With PBEsol, we obtain for a neutral Sb-on-Au antisite in AuSn2Sb (R-3m) (28-atom cell) a density of states within about 0.4 eV of the Fermi level of 0.451 states/eV per atom.
Calculations on Ta2W3Si10 (C2/m) with mTASK yield a calculated band gap of 0.00 eV.
Calculations on Zr substituting for Np in NpNi2 (C2/m) (1 in 12) with PBEsol yield a substitution energy of -1.06 eV.
With r2SCAN, we obtain for Hf2VC3 (P-3m1) a lattice constant a of 3.175 Å and a lattice constant c of 7.726 Å.
With PBEsol, we obtain for Zr3NbGa2C2 (P3m1) an elastic constant C33 of 240.7 GPa, an elastic constant C44 of 105.2 GPa, a Poisson's ratio (Hill average) of 0.234, a longitudinal speed of sound in a polycrystal of 6.311 km/s, a transverse speed of sound in a polycrystal of 3.721 km/s and an elastic Debye temperature of 488.1 K.
With MACE-MPA-0 (machine-learned potential), we obtain for a (100)-oriented surface of La4In2O (I4/mmm) (12.2 Å thick) a surface energy of 0.69 J/m².
Calculations on substitutional Ni on the Pd site in Ca5Pd2Ge (Fmmm) (sublattice concentration 1/8) with r2SCAN+rVV10 yield a density of states within about 0.4 eV of the Fermi level of 0.497 states/eV per atom.
With HSE06, we obtain for HfZr3Ti4N8 (R3m) a density of states within about 0.4 eV of the Fermi level of 0.307 states/eV per atom.
With MS1, we obtain for a neutral N vacancy (site 4 of 7) in Y2Sc4InN7 (Imm2) (28 atoms per supercell, pure elements as reference) (remark: doubtful: it includes the strain energy of another functional's geometry) a formation energy of 3.83 eV.
With LDA, we obtain for a (001)-oriented surface of α-cristobalite BeF2 (P4_12_12) (8.3 Å thick) (remark: doubtful: it includes the strain energy of another functional's geometry) a surface energy of 0.87 J/m².
Calculations on PdSnSe4 (P2_1/c) with MS-B86bl (remark: doubtful: it includes the strain energy of another functional's geometry) yield a formation energy of -0.12 eV per atom.
With r2SCAN+D4+SOC, we obtain for a (110)-oriented surface of Ag4CuAl3 (P2/m) (7.4 Å thick) (remark: doubtful: it includes the strain energy of another functional's geometry) a surface energy of 1.03 J/m².
With PBEsol, we obtain for a (11-20)-oriented surface of Nb2V2CN3 (P3m1) (7.2 Å thick) a work function of 3.92 eV.
With PBEsol, we obtain for ordered MgS0.5Te0.5 (I-42d) a formation energy of -1.10 eV per atom.
With vdW-DF-C09, we obtain for a (100)-oriented surface of TaAsTe (Immm) (5.4 Å thick) a work function of 4.60 eV.
Calculations on a (010)-oriented surface of BiNbO4 (C2/c) (11.2 Å thick) with r2SCAN+D3(BJ)-ATM yield an ionization energy of 7.57 eV.